Q: What does RPBE on rescaled r2SCAN geometries give for one fluorine atom captured by a single vacancy in molybdenum in #229 (fluorine with 5 Mo in its first coordination shell) (remark: not checked against measurements)?
A: The binding energy Eb between the vacancy and the F interstitial (zero-point vibrations omitted, positive if binding is favourable) is 3.33 eV and the F–vacancy binding energy (relative to interstitial F, positive for attraction, with r2SCAN ZPE correction) is 3.38 eV.

Q: What does PBEsol on rescaled r2SCAN geometries give for F at a vacancy trap on the Rh sublattice of rhodium aluminide in #221 (fluorine with 2 Al in its first coordination shell) (remark: not checked against measurements)?
A: The binding energy Eb between the vacancy and the F interstitial (zero-point vibrations omitted, positive if binding is favourable) is 2.95 eV and the F–vacancy binding energy (relative to interstitial F, positive for attraction, with r2SCAN ZPE correction) is 2.97 eV.